{"formula": "Cu4 Ge4 Ta5", "sg": "P-1", "case": "point defect Zr_Ta (11-fold site), 1/10 substitution", "xc": "PET-MAD-S 1.6 (machine-learned potential)", "energy of substitution [eV]": -1.08}
{"formula": "La2MnIr3", "sg": "R-3m", "case": "Pt substituting for Ir, 1 in 12", "xc": "DFT-PBEsol", "energy of substitution [eV]": -0.62}
{"formula": "β′-Mg9Si5", "case": "point defect Mo_Mg (11-fold site), 1/18 substitution", "xc": "DFT-HSE06", "energy of substitution [eV]": 1.82}
{"formula": "Au8 Ba3 Sn3", "sg": "P-1", "case": "point defect Al_Sn (5-fold site), 1/6 substitution", "xc": "DFT-HSE06", "energy of substitution [eV]": -0.14}
{"formula": "Ga1 In2 Se1 Te2", "sg": "C2", "case": "point defect S_Se, 1/5 substitution", "xc": "r2SCAN+D3(BJ)-ATM+SOC", "remark": "doubtful: it includes the strain energy of another functional's geometry", "energy of substitution [eV]": -0.02}
{"formula": "Al1 Co1 Y2", "sg": "P4/mmm", "case": "point defect Zn_Al, 1/8 substitution", "xc": "DFT-PBEsol", "energy of substitution [eV]": 0.17}
{"formula": "Mo1 Ta1 W4", "sg": "P21/m", "case": "point defect Ti_Ta, 1/4 substitution", "xc": "r2SCAN-L", "remark": "doubtful: it includes the strain energy of another functional's geometry", "energy of substitution [eV]": -0.05}
{"formula": "Ag2 P4 Sr3 Zn2", "sg": "P-3m1", "case": "point defect As_P (3-fold site), 1/12 substitution", "xc": "PET-OMAD-S (machine-learned potential)", "energy of substitution [eV]": 0.12}
{"formula": "SrRh6Sb3As", "sg": "P-6m2", "case": "Pt substituting for Rh (11-fold site), 1 in 18", "xc": "DFT-r2SCAN", "energy of substitution [eV]": 0.38}
{"formula": "Zr2V3Cr", "sg": "R-3m", "case": "Hf substituting for Zr, 1 in 8", "xc": "DFT-PBEsol", "energy of substitution [eV]": -0.09}
{"formula": "BaGe6", "sg": "P21/m", "case": "Cs substituting for Ba, 1 in 4", "xc": "DFT-PBEsol", "energy of substitution [eV]": 1.44}
{"formula": "Al2 P2 Sr1", "sg": "P63/mmc", "case": "point defect Pb_Al, 1/12 substitution", "xc": "DFT-r2SCAN", "energy of substitution [eV]": 1.61}
{"formula": "Al4 Mo1", "sg": "Cm", "case": "point defect Sn_Mo (10-fold site), 1/6 substitution", "xc": "DFT-r2SCAN", "energy of substitution [eV]": 3.00}
{"formula": "LN-type zinc metatitanate", "case": "substitutional vanadium on the Ti site, 1/8 substitution", "xc": "DFT-HSE06", "remark": "doubtful: it includes the strain energy of another functional's geometry", "energy of substitution [eV]": 2.05}
{"formula": "zinc telluride", "case": "point defect Ir_Zn, 1/16 substitution", "xc": "DFT-PBEsol", "remark": "doubtful: the cell isn't fully relaxed", "energy of substitution [eV]": 3.04}
{"formula": "ordered Cd0.5Hg0.5Te", "sg": "P3m1", "case": "point defect Au_Hg (site 2 of 2), 1/8 substitution", "xc": "r2SCAN+D3(BJ)", "energy of substitution [eV]": 0.75}
{"formula": "D019 WCo3", "sg": "P63/mmc", "case": "Sn substituting for Co, 1 in 18", "xc": "optPBE-vdW", "remark": "doubtful: it includes the strain energy of another functional's geometry", "energy of substitution [eV]": 1.94}
{"formula": "Ga1 Mg5 Sn1", "sg": "P4/mmm", "case": "point defect Si_Ga, 1/8 substitution", "xc": "AM05", "remark": "doubtful: it includes the strain energy of another functional's geometry", "energy of substitution [eV]": 0.20}
{"formula": "La2Sn2O7", "sg": "Fd-3m", "case": "Br substituting for O (next to 4 La), 1 in 28", "xc": "DFT-PBEsol", "energy of substitution [eV]": 8.11}
{"formula": "As3 Ca2 Rh4 Ti1", "sg": "P-4m2", "case": "point defect P_As (4-fold site), 1/9 substitution", "xc": "DFT-r2SCAN", "energy of substitution [eV]": -0.31}
{"formula": "rhombohedral indium monoselenide", "case": "point defect Sr_In (site 1 of 2), 1/14 substitution", "xc": "rVV10", "remark": "doubtful", "energy of substitution [eV]": -1.53}
{"formula": "CN", "sg": "Pnnm", "case": "Ga substituting for C, 1 in 32", "xc": "DFT (LDA)", "remark": "doubtful: it includes the strain energy of another functional's geometry", "energy of substitution [eV]": 4.50}
{"formula": "Pd12AuSn3", "sg": "P4/mmm", "case": "Pt substituting for Pd (site 2 of 5), 1 in 24", "xc": "SG4", "remark": "doubtful: it includes the strain energy of another functional's geometry", "energy of substitution [eV]": 0.14}
{"formula": "Mg8YAg4", "sg": "C2/m", "case": "Li substituting for Mg (12-fold site), 1 in 16", "xc": "DFT-r2SCAN", "energy of substitution [eV]": 0.08}